Crystal  Case  Theory  Theoretical minimum direct band gap [eV]
SnCdS2  two-dimensional (2D) nanosheet, at the lattice parameters of SnCdSe2  HSE06@PBE  2.458
MoSeTe  sheet, -1.2% biaxial strain in its plane  WC  1.534